Nb2S5Sb3 in P-6m2 was studied in vdW-DF-cx, where its ρ_calc equals 5.52 g/cm3 and its DOS at the Fermi level equals 0.365 per eV per atom.
Li2PtTe in F-43m was studied in r²SCAN+rVV10, where its solar absorptance of a flat surface equals 63 %.